First-principles data

We ran r2SCAN meta-GGA on NbCo5 (No. 216) and found that its average volume per atom is 12.0 A^3/atom.